anatase TiO2 co-doped with 1 Er on Ti and 1 F on O sites per 16 formula units, most stable configuration found, fully relaxed cell, orthorhombic Pmm2, parent anatase axes with a ≤ b / DFT-LDA (remark: the same calculation in r2SCAN+rVV10 missed its lab check; functionals disagree on whether it's polar; the cell is polar, so this may be a frozen ferroelectric's response) / soft-mode frequency along a: 34 cm-1 / soft-mode frequency along b: 22 cm-1 / soft-mode frequency along c: 317 cm-1 / soft-mode share of the ionic permittivity along a: 0.11 / soft-mode share of the ionic permittivity along b: 0.78 / soft-mode share of the ionic permittivity along c: 0.26
anatase TiO2 co-doped with 1 B and 1 Ta on Ti sites per 16 formula units, most stable configuration found, fully relaxed cell, P1 symmetry, ideal anatase axes with a ≤ b / DFT (PBEsol) (remark: the same calculation in r2SCAN+rVV10 missed its lab check; the cell is polar, so this may be a frozen ferroelectric's response) / soft-mode frequency along a: 250 cm-1 / soft-mode frequency along b: 246 cm-1 / soft-mode frequency along c: 304 cm-1 / soft-mode share of the ionic permittivity along a: 0.12 / soft-mode share of the ionic permittivity along b: 0.29 / soft-mode share of the ionic permittivity along c: 0.16
perovskite CaTiO3:Nd,Al (1 Nd_Ca + 1 Al_Ti per 8 f.u.), one SQS realization, zero-stress geometry, s.g. P1, a ≤ b ≤ c in pseudocubic notation / DFT-LDA (remark: the same calculation in r2SCAN+rVV10 missed its lab check; the perovskite cell's tilts and polarity may come from its cation order; the cell is polar, so this may be a frozen ferroelectric's response) / soft-mode frequency along a: 91 cm-1 / soft-mode frequency along b: 116 cm-1 / soft-mode frequency along c: 91 cm-1 / soft-mode share of the ionic permittivity along a: 0.15 / soft-mode share of the ionic permittivity along b: 0.39 / soft-mode share of the ionic permittivity along c: 0.10
Ruddlesden-Popper-type Sr5Ti4O13 with calcium substituting for 2 of the strontium atoms in 2 formula units, lowest arrangement found, stress-free, space group Cc, the ideal Ruddlesden-Popper cell's axes a ≤ b / r2SCAN+rVV10 (remark: this method missed its lab check; the cell is polar, so this may be a frozen ferroelectric's response) / soft-mode frequency along a: 60 cm-1 / soft-mode frequency along b: 60 cm-1 / soft-mode frequency along c: 201 cm-1 / soft-mode share of the ionic permittivity along a: 0.15 / soft-mode share of the ionic permittivity along b: 0.15 / soft-mode share of the ionic permittivity along c: 0.14